chalcopyrite cadmium tin diarsenide in I-42d, tetragonal, Ho dopant on a Cd site (HoCd), in the growth that favours it most by r2SCAN+rVV10 with HSE06 band edges → defect formation energy E^f for a mid-gap Fermi level 1.36 eV
FeCoSn4 (101) surface in I422, tetragonal, outermost layer Sn, subsurface Co and, on the other side, outermost layer Sn, subsurface Fe by DFT (r2SCAN) → surface energy averaged over both terminations 0.64 J/m^2, half the trace of the mean surface stress tensor (tensile positive) 1.4 N/m